Task: estimate the r2SCAN with half a core hole result for an O atom (of a hydroxyl; neighbours Ga at 1.88 Å (which has 4 O), Zn at 2.06 Å (5 O); H at 0.992 Å; 0.99 Å from the defect) at interstitial H (charge +1; as a hydroxyl; nearest metals Zn at 2.3 Å, Ga at 2.4 Å, Zn at 2.8 Å, In at 3.0 Å and Ga at 3.1 Å) in amorphous form of InGaZnO4 (1 eV broadening, energy scale calibrated to ZnO's measured peak) (remark: not checked against measurements; a learned potential made the glass; the structure isn't a minimum in HSE06; includes a lasting rearrangement of the glass).
Answer: O K-edge XAS peak cross-section (1st of 3 peaks) 0.88 Mb, O K-edge XAS peak cross-section (peak 2 of 3) 1.05 Mb and peak absorption cross section σ_peak at the oxygen K edge (3rd peak out of 3) 1.47 Mb